Simulation summary

| Compound | Symmetry | Case | Theory | Remark | Formation energy [eV] |
|---|---|---|---|---|---|
| Mo$_3$Se$_3$I | R$\bar{3}$ | neutral V$_{Mo}$ defect, 28-site supercell, all Δμ = 0 relative to the elemental phases | r²SCAN | - | 2.14 |
| Mg$_3$CdZn$_3$O$_7$ | Cm | neutral Cd$_{Mg}$ defect (site 1 of 3), 28-site supercell, all Δμ = 0 relative to the elemental phases | GGA-PBEsol | - | 3.43 |
| Cd$_3$HgSe$_3$Te | P3m1 | neutral Cd$_{i}$ defect, 32-site supercell, all Δμ = 0 relative to the elemental phases | SOGGA | doubtful: it includes the strain energy of another functional's geometry | 0.54 |
| IrRhCuSi | F$\bar{4}$3m | neutral V$_{Si}$ defect, 32-site supercell, all Δμ = 0 relative to the elemental phases | GGA-PBEsol | - | 4.10 |
| MgZn2Te3 | Cmc21 | neutral Zn vacancy (site 1 of 2), 24-atom cell, from the pure elements | GGA-PBEsol | doubtful: it relaxed to a cell whose proportions differ from the given one's by over 8% | 2.44 |
| BaRuSbO6 | P312 | neutral O vacancy, 27-atom cell, from the pure elements | HSE06 | doubtful: it includes the strain energy of another functional's geometry | 2.85 |
| SrPd$_3$Au$_2$ | P6/mmm | neutral Sr$_{Au}$ defect, 36-site supercell, all Δμ = 0 relative to the elemental phases | GGA-PBEsol | - | 0.11 |
| ZrSn$_3$S$_7$Se | P1 | neutral V$_{S}$ defect (site 6 of 7), 24-site supercell, all Δμ = 0 relative to the elemental phases | HSE06+D3(BJ) | doubtful: it includes the strain energy of another functional's geometry | 2.06 |
| W$_4$MoS$_7$Se$_3$ | Cm | neutral V$_{W}$ defect (site 2 of 4), 30-site supercell, all Δμ = 0 relative to the elemental phases | r2SCAN+rVV10 | - | 5.70 |
| MgZn6Se5Te2 | R3m | neutral Se vacancy (site 4 of 5), 42-atom cell, from the pure elements | r²SCAN | - | 3.80 |
| La$_2$Ir$_4$GaAs$_3$ | P$\bar{4}$m2 | neutral V$_{La}$ defect, 30-site supercell, all Δμ = 0 relative to the elemental phases | BEEF-vdW | doubtful: it includes the strain energy of another functional's geometry | 3.97 |
| In$_2$Ga$_3$As$_4$Sb | I$\bar{4}$m2 | neutral As$_{i}$ defect, 30-site supercell, all Δμ = 0 relative to the elemental phases | GGA-PBEsol | doubtful | 1.98 |
| FrRb3Te2 | P-4m2 | neutral Rb vacancy (site 1 of 3), 24-atom cell, from the pure elements | r²SCAN | - | 2.67 |
| MgNbGa$_2$ | P4/mmm | neutral V$_{Mg}$ defect, 32-site supercell, all Δμ = 0 relative to the elemental phases | r²SCAN | - | 0.44 |
| YSc$_5$S$_6$ | C2/m | neutral N$_{i}$ defect, 36-site supercell, all Δμ = 0 relative to the elemental phases | PET-OMAD-S (machine-learned potential) | - | 0.69 |
| SrLaGa2 | P-1 | neutral Ga-on-La antisite, 32-atom cell, from the pure elements | HSE06 | doubtful: it includes the strain energy of another functional's geometry | 1.68 |
| In5AlP4Sb2 | P3m1 | neutral Al-on-Sb antisite (site 2 of 2), 36-atom cell, from the pure elements | r2SCAN+D3(BJ)-ATM+SOC | doubtful: it includes the strain energy of another functional's geometry | 1.26 |
| ZnN$_2$O$_6$ | Pa$\bar{3}$ | neutral V$_{O}$ defect, 36-site supercell, all Δμ = 0 relative to the elemental phases | GGA-PBEsol | - | 1.45 |
| Ti2IrAl3 | P63/mmc | neutral Ti vacancy, 36-atom cell, from the pure elements | LDA | doubtful: it includes the strain energy of another functional's geometry | 2.68 |
| Sc$_2$Pt$_4$AlSi$_3$ | P$\bar{4}$m2 | neutral Sc$_{i}$ defect, 40-site supercell, all Δμ = 0 relative to the elemental phases | HSE06 | doubtful: it includes the strain energy of another functional's geometry | 2.30 |
| Cs$_2$Hg$_3$Ge$_2$S$_8$ | P$\bar{1}$ | neutral V$_{Ge}$ defect, 30-site supercell, all Δμ = 0 relative to the elemental phases | LDA | doubtful: it includes the strain energy of another functional's geometry | 2.80 |
| HfSnO$_4$ | Cmmm | neutral H$_{i}$ defect, 48-site supercell, all Δμ = 0 relative to the elemental phases | LDA | doubtful: it includes the strain energy of another functional's geometry | 0.76 |
| TiIrGe | Pnma | neutral H$_{i}$ defect, 24-site supercell, all Δμ = 0 relative to the elemental phases | BEEF-vdW | doubtful: it includes the strain energy of another functional's geometry | 0.49 |
| In$_4$Se$_3$S | R3m | neutral In$_{Se}$ defect (site 1 of 3), 32-site supercell, all Δμ = 0 relative to the elemental phases | MACE-MPA-0 (machine-learned potential) | doubtful: it includes the strain energy of another functional's geometry | 2.08 |